Computed values

Crystal  System  Method  Angle of its flight from the normal (as the SiFO(OH) comes clear) [degrees]  Kinetic energy of its lateral motion (as the SiFO(OH) comes clear) [eV]  Kinetic energy of its rotation and vibration (as the SiFO(OH) comes clear) [eV]  Kinetic energy of the slab (as the SiFO(OH) comes clear) [eV]  Largest displacement in the slab (as the SiFO(OH) comes clear) [Å]
α-cristobalite SiO2(101) with 4.9 F per nm², then modified (added HF: 0.6 per nm²)  recoil ejection of SiF(OH) from the surface, kick along the outward normal to the group SiF(OH) as a whole, which has 2 Si-O bonds to the surface and whose Si lies 1.47 Å below the highest atom, 1.63 nm² cell at 0 K, one trajectory after a recoil of 17.18 eV  r²SCAN molecular dynamics  38  0.49  1.42  3.64  0.71